First-principles data

- Si-N bond breaking by HF(aq) plus H3O⁺(aq) in SiBN modeled as a SiF3-NHBH2 cluster, associative mechanism, 3 additional explicit waters, preformed etchant complex at 1 mol/L: ωB97M-V/SMD//B3LYP-D4 (remark: this method missed its lab check) free energy of the pre-reaction complex with respect to the isolated reactants at 25 °C 27.6 kJ mol⁻¹, relative Gibbs energy of TS1 (Si-F bond forming and H transfer, 25 °C, separated reactants taken as zero) 39.2 kJ mol⁻¹, Gibbs free energy at 25 °C of adduct intermediate Int1 referenced to the infinitely separated reactants 29.8 kJ mol⁻¹, relative Gibbs energy of TS2 (hydrogen transfer, 25 °C, separated reactants as zero) 56.7 kJ mol⁻¹, Gibbs energy ΔG of the 2nd intermediate (addition complex) relative to the infinitely separated reactants at 25 °C 12.0 kJ mol⁻¹, Gibbs free energy of the product complex relative to the separated reactants at 25 °C -28.8 kJ mol⁻¹